DFT results

DFT-LDA gives Al4 Co5 Pb1 in P4/mmm, tetragonal a net magnetization of 0.0 μ_B/atom. DFT (PBEsol) gives CsSn2Br5 in I4/mcm a direction-averaged hole mass mh (harmonic mean) of 1.582 m₀.